First-principles data

Task: estimate the r2SCAN+rVV10 result for CsCl-type TmTl(111)/trigonal SrMg$_{2}$Sb$_{2}$(0001).
Answer: shortest interatomic distance across the interface 2.94 Å and dipole potential step across the interface -0.25 eV

Task: estimate the r2SCAN+rVV10 with HSE06 band edges result for zircon-type ZrSiO$_{4}$(110) on top of tetragonal SnO$_{2}$(101).
Answer: valence band offset (film relative to the substrate) -0.17 eV and conduction band offset (film relative to the substrate) 3.46 eV

Task: estimate the r2SCAN meta-GGA result for the interface between Be$_{4}$B and ZnTe(110).
Answer: interface energy E$_{int}$ 1.18 J m-2

Q: What does r2SCAN meta-GGA give for Ta3Au on β-Ga2O3(001)?
A: The interface energy E$_{int}$ is -1.11 J m-2.

Q: What does HSE06 hybrid DFT give for S_Si at the CoSi$_{2}$(110)/Si(110) interface (1.59×10¹⁴ cm⁻²) (remark: the contact is strongly strained; an idealized interface; the same calculation in r2SCAN failed its lab check)?
A: The E$_{seg}$ (from bulk Si) is -1.63 eV, the segregation energy E$_{seg}$ from the CoSi$_{2}$ interior is -0.51 eV and the partitioning energy (bulk CoSi$_{2}$ minus bulk Si) is -1.12 eV.

Task: estimate the r2SCAN+rVV10 result for cubic NbO(110)/TiO$_{2}$(101) (I4$_{1}$/amd).
Answer: shortest interatomic distance across the interface 1.95 Å and dipole potential step across the interface -2.49 eV

Q: What does r2SCAN+rVV10 with HSE06 band edges give for Pt(001) bonded to ThO$_{2}$(111) (fluorite type)?
A: The electron barrier height is 3.18 eV.

Task: estimate the r2SCAN+rVV10 with HSE06 band edges result for P63/mmc Zr(10-10) on Fm-3m LiCl(100) (remark: this method failed a lab check: a barrier's change between two metals on one substrate).
Answer: electron barrier height 2.39 eV and hole barrier height 5.50 eV

Task: estimate the r2SCAN meta-GGA result for Si(111)/MoSi$_{2}$(110) heterointerface with Sb atoms occupying Si sites (1.95×10¹⁴ cm⁻²) (remark: an idealized interface; this method failed its lab check).
Answer: change in electron barrier height upon doping -0.18 eV

Q: What does r2SCAN+rVV10 give for L12 ScRh$_{3}$(100)/tetragonal AlInAs$_{2}$(001) [zincblende (100)]?
A: The shortest interatomic distance across the interface is 2.35 Å and the dipole potential step across the interface is 1.03 eV.

Q: What does r2SCAN+rVV10 give for Al$_{3}$Sc(111) bonded to CaF$_{2}$(111) (fluorite type) (remark: this method failed a lab check: a work of adhesion's change between two substrates)?
A: The separation work is 0.45 J m-2, the W$_{ad}$ (capped at 2γ_metal) is 0.45 J m-2 and the angle of contact is 135 °.

Q: What does r2SCAN with HSE06 band edges give for the interface between YCu$_{2}$ and 6H-SiC(000$\bar{1}$) (remark: this method failed its lab check)?
A: The electron barrier height is 1.70 eV and the hole barrier height is 1.21 eV.

Task: estimate the r2SCAN meta-GGA result for InNb/a-HfO$_{2}$ (remark: a learned potential made the glass).
Answer: metal work function after separation from the dielectric 4.125 eV and work of separation W$_{sep}$ without relaxation 0.768 J m-2

Q: What does r2SCAN meta-GGA give for La$_{3}$Si/a-ZrO$_{2}$ (remark: a learned potential made the glass)?
A: The metal work function after separation from the dielectric is 2.717 eV.

Task: estimate the r2SCAN meta-GGA result for the interface between V$_{2}$C and ZnTe(110).
Answer: interface energy E$_{int}$ 1.51 J m-2

Task: estimate the r2SCAN+rVV10 result for Pb(111) bonded to Si$_{3}$N$_{4}$(10$\bar{1}$0) (β-silicon nitride structure).
Answer: interfacial separation 2.36 Å

Q: What does r2SCAN with hybrid band edges give for Si covered by a-Hf$_{0.6}$Si$_{0.4}$O$_{2}$ (remark: a learned potential made the glass; this method failed its lab check)?
A: The electron barrier height is 1.778 eV and the hole barrier height is 4.477 eV.

Q: What does r2SCAN+rVV10 give for Ir(111) bonded to Si$_{2}$N$_{2}$O(010) (sinoite type)?
A: The interfacial separation is 1.78 Å.

Task: estimate the r2SCAN+rVV10 result for fcc Ag(111)/TiO$_{2}$(101) (I4$_{1}$/amd).
Answer: shortest interatomic distance across the interface 2.29 Å and dipole potential step across the interface -0.53 eV

Task: estimate the dielectric-dependent PBE0 result for ML WS$_{2}$ covered by a-Al$_{2}$Sr$_{2}$O$_{5}$ (remark: a learned potential made the glass; this method failed its lab check).
Answer: computed insulator band gap 6.143 eV

Q: What does r2SCAN meta-GGA give for crystalline Nb$_{3}$Be/a-ZrO$_{2}$, with 7 interfacial O atoms per nm² (remark: a learned potential made the glass; this method failed its lab check)?
A: The metal gate effective work function is 3.837 eV.

Task: estimate the r2SCAN+rVV10 with HSE06 band edges result for hexagonal MoSe$_{2}$(0001) on top of monoclinic AlNbO$_{4}$(001).
Answer: valence band offset (film relative to the substrate) 3.02 eV and conduction band offset (film relative to the substrate) -0.70 eV

Q: What does r2SCAN+rVV10 with HSE06 band edges give for P4/mmm NbIr(110) on P-4m2 CdZnTe2(001) [zincblende (100)] (remark: this method failed a lab check: a barrier's change between two metals on one substrate)?
A: The electron barrier height is 1.08 eV and the hole barrier height is 0.45 eV.

Task: estimate the r2SCAN meta-GGA result for Mo3Si on AlN(10-10).
Answer: interface energy E$_{int}$ 2.35 J m-2

Task: estimate the r2SCAN+rVV10 result for ML GaTe supported on Cu(110).
Answer: ideal work of separation (unrelaxed) 0.925 J m-2, interfacial spacing 2.454 Å, WF of the contact 4.447 eV and vacuum level shift on adding the 2D layer -0.492 eV

Q: What does r2SCAN with HSE06 band edges give for the interface between W$_{5}$Si$_{3}$ and Si(111), with segregated Zr (remark: this method failed its lab check)?
A: The electron barrier height is 0.43 eV and the hole barrier height is 0.69 eV.

Task: estimate the r2SCAN meta-GGA result for GaN covered by a-Si$_{0.6}$La$_{0.4}$O$_{1.8}$ (remark: a learned potential made the glass).
Answer: insulator density 4.076 g/cm³ and ion-clamped dielectric constant of the insulator 2.962

Task: estimate the r2SCAN+rVV10 with HSE06 band edges result for a film of R-3 BaSnF6(01-12) on F-43m CdS(110).
Answer: valence band offset (film relative to the substrate) -4.07 eV and conduction band offset (film relative to the substrate) 1.57 eV

Task: estimate the r2SCAN+rVV10 with HSE06 band edges result for Pa-3 CoS2(100) on Cmc21 Ca3Ti2O7(100) (remark: this method failed a lab check: a barrier's change between two metals on one substrate).
Answer: electron barrier height 2.71 eV and hole barrier height 1.32 eV

Q: What does r2SCAN+rVV10 give for cubic HfRu(110)/ilmenite-type CaSnO$_{3}$(10$\bar{1}$4) (remark: this method failed a lab check: work of separation)?
A: The ideal work of separation (W$_{sep}$) is 2.95 J m-2.

Task: estimate the r2SCAN with hybrid band edges result for GaN covered by a-Ga$_{0.9}$Er$_{0.1}$O$_{1.09}$N$_{0.27}$ (remark: a learned potential made the glass; 4f levels left out).
Answer: hole barrier height 0.449 eV

Task: estimate the r2SCAN+rVV10 result for rock-salt ThP(100)/orthorhombic La$_{3}$TaO$_{7}$(001).
Answer: shortest interatomic distance across the interface 2.37 Å and dipole potential step across the interface 0.13 eV